Simulation summary

compound; symmetry; theory; result
Mn3 O6 W1; R3̄; r2SCAN+U, with HSE06's ε∞; "top of the phonon spectrum at Γ with the LO–TO correction applied 806 cm⁻¹; static birefringence 1.35"
H3 Li1 Ni2 O14 P4; Cc; r2SCAN+U, with HSE06's ε∞; top of the phonon spectrum at Γ with the LO–TO correction applied 3107 cm⁻¹